| Formula | System | Method | Calculated pre-reaction bandgap of the thin slab with surface states included [eV] | Vacuum-aligned highest occupied eigenvalue of the initial slab [eV] | pre-reaction slab LUMO (vs. vacuum) [eV] |
|---|---|---|---|---|---|
| α-cristobalite SiO₂(101) slab with 4.9 single Si–OH groups per square nanometer of surface | reaction O-H* + BCl3 + NMe3 → O-BCl2* + NMe3·HCl (first ligand exchange), 1.63 nm² supercell | HSE06-D3(BJ)//r2SCAN+rVV10 | 7.75 | -9.19 | -1.44 |